DFT results

a-In–Ga–Zn–O with cation ratio In:Ga:Zn = 5:1:6, O atom (bonded to 4 Zn; 3.08 Å from the defect) at an O vacancy holding two H (charge +2; as one H on metal and a hydroxyl; the missing O was bonded to 1 In and 2 Zn; nearest metals Zn at 1.9 Å, Zn at 2.0 Å, In at 2.2 Å, Zn at 2.7 Å and Zn at 3.1 Å) | LAK on r2SCAN geometries (remark: such values missed their lab check; a learned potential made the glass) | ¹⁷O C_Q: -2.02 MHz
a-In-Zn-O (cation ratio In:Zn = 1:1), O atom (bonded to 1 In and 3 Zn; 3.71 Å from the defect) at an O vacancy (charge 0; the missing O was bonded to 1 In and 2 Zn; nearest metals Zn at 1.7 Å, In at 1.8 Å, Zn at 2.3 Å, Zn at 3.4 Å and Zn at 3.5 Å) | HSE06 on r2SCAN geometries (remark: such values missed their lab check; a learned potential made the glass; the structure isn't a minimum in HSE06) | ¹⁷O C_Q: 3.37 MHz
a-In-Ga-O (cation ratio In:Ga = 1:2), O atom (bonded to 3 In; 3.41 Å from the defect) at an O vacancy (charge +2; the missing O was bonded to 2 Ga; nearest metals Ga at 2.2 Å, Ga at 2.7 Å, Ga at 2.9 Å, In at 3.4 Å and In at 3.5 Å) | HSE06 on r2SCAN geometries (remark: such values missed their lab check; a learned potential made the glass) | ¹⁷O C_Q: 5.04 MHz
a-Ga-Zn-O (cation ratio Ga:Zn = 5:1), O atom (bonded to 3 Ga at 1.85 to 1.91 Å) (the lower in coupling of 2 such), defect-free, quenched sample 5 | r2SCAN with semicore states (remark: such values missed their lab check; a learned potential made the glass) | ¹⁷O C_Q: 5.72 MHz
a-In-Zn-O (cation ratio In:Zn = 2:1), O atom (bonded to 2 In and 2 Zn at 1.99 to 2.20 Å), defect-free, quenched sample 5 | LAK on r2SCAN geometries (remark: such values missed their lab check; a learned potential made the glass) | ¹⁷O C_Q: 3.64 MHz
InGaZnO$_{4}$ with an amorphous structure, O atom (bonded to 2 In, 1 Ga and 1 Zn; 3.97 Å from the defect) at interstitial H (charge +1; as a hydroxyl; nearest metals Ga at 2.3 Å, In at 2.5 Å, Zn at 2.5 Å, In at 2.8 Å and In at 3.4 Å) | r2SCAN (remark: such values missed their lab check; a learned potential made the glass; includes a lasting rearrangement of the glass) | ¹⁷O C_Q: 2.20 MHz | quadrupolar asymmetry parameter η$_{Q}$: 0.80
a-Ga-Zn-O (cation ratio Ga:Zn = 1:5), O atom (bonded to 1 Ga and 3 Zn at 1.86 to 2.09 Å), defect-free, quenched sample 6 | r2SCAN with semicore states (remark: such values missed their lab check; a learned potential made the glass; the sign means little, as η is near 1) | ¹⁷O C_Q: -1.97 MHz
a-In-Ga-O (cation ratio In:Ga = 1:1), O atom (neighbours Ga at 1.85 Å (which has 4 O), In at 2.10 Å (5 O), In at 2.18 Å (6 O); 3.98 Å from the defect) at an O vacancy (charge +2; the missing O was bonded to 3 Ga; nearest metals Ga at 2.0 Å, Ga at 2.2 Å, Ga at 2.3 Å, Ga at 3.2 Å and In at 3.5 Å) | r2SCAN (remark: such values missed their lab check; a learned potential made the glass) | ¹⁷O C_Q: 6.37 MHz | quadrupolar asymmetry parameter η$_{Q}$: 0.36
In$_{2}$O$_{3}$ with an amorphous structure, O atom (bonded to 4 In at 2.18 to 2.28 Å), defect-free, quenched sample 7 | r2SCAN with semicore states (remark: such values missed their lab check; a learned potential made the glass) | ¹⁷O C_Q: 2.09 MHz
a-Ga-Zn-O (cation ratio Ga:Zn = 2:1), O atom (bonded to 3 Ga at 1.88 to 1.90 Å), defect-free, quenched sample 4 | r2SCAN with semicore states (remark: such values missed their lab check; a learned potential made the glass) | ¹⁷O C_Q: 6.01 MHz
amorphous Ga2O3, O atom (bonded to 3 Ga at 1.82 to 1.93 Å) (the higher in coupling of 2 such), defect-free, quenched sample 7 | LAK on r2SCAN geometries (remark: such values missed their lab check; a learned potential made the glass) | ¹⁷O C_Q: 5.79 MHz
amorphous In-Ga-Zn oxide (In:Ga:Zn = 1:2:1), O atom (bonded to 2 Ga and 1 Zn; 2.73 Å from the defect) at an O vacancy holding one H (charge +1; as H on metal; the missing O was bonded to 2 Ga and 1 Zn; nearest metals Ga at 1.7 Å, Zn at 2.2 Å, Ga at 2.9 Å, Ga at 3.0 Å and Zn at 3.3 Å) | r2SCAN (remark: such values missed their lab check; a learned potential made the glass; includes a lasting rearrangement of the glass) | ¹⁷O C_Q: -5.09 MHz | quadrupolar asymmetry parameter η$_{Q}$: 0.70
a-In–Ga–Zn–O with cation ratio In:Ga:Zn = 3:2:1, O atom (bonded to 2 In and 1 Ga; 3.17 Å from the defect) at an O vacancy (charge +2; the missing O was bonded to 3 In and 1 Ga; nearest metals In at 2.3 Å, In at 2.4 Å, Ga at 2.4 Å, In at 2.5 Å and Ga at 3.7 Å) | LAK on r2SCAN geometries (remark: such values missed their lab check; a learned potential made the glass) | ¹⁷O C_Q: 4.84 MHz
a-In-Ga-O (cation ratio In:Ga = 1:5), O atom (bonded to 3 Ga; 2.39 Å from the defect) at interstitial H (charge -1; as H on metal; nearest metals Ga at 1.6 Å, Ga at 1.9 Å, Ga at 2.6 Å, Ga at 2.9 Å and Ga at 3.0 Å) | r2SCAN (remark: such values missed their lab check; a learned potential made the glass; usually not the lowest form at this charge) | ¹⁷O C_Q: 4.81 MHz | quadrupolar asymmetry parameter η$_{Q}$: 0.70
a-Ga-Zn-O (cation ratio Ga:Zn = 1:2), O atom (bonded to 1 Ga and 2 Zn; 3.87 Å from the defect) at an O vacancy holding one H (charge -1; as H on metal; the missing O was bonded to 1 Ga and 2 Zn; nearest metals Zn at 1.4 Å, Ga at 1.6 Å, Zn at 2.3 Å, Zn at 3.2 Å and Zn at 3.3 Å) | r2SCAN (remark: such values missed their lab check; a learned potential made the glass; metals trap two of the electrons, and in HSE06 such forms are almost never as stable as charge +1) | ¹⁷O C_Q: 5.03 MHz | quadrupolar asymmetry parameter η$_{Q}$: 0.37
a-In-Ga-O (cation ratio In:Ga = 3:1), O atom (bonded to 2 In and 1 Ga; 2.78 Å from the defect) at an O vacancy holding one H (charge +1; as H on metal; the missing O was bonded to 4 In; nearest metals In at 2.2 Å, In at 2.4 Å, In at 2.6 Å, In at 2.7 Å and Ga at 2.9 Å) | LAK on r2SCAN geometries (remark: such values missed their lab check; a learned potential made the glass) | ¹⁷O C_Q: 4.06 MHz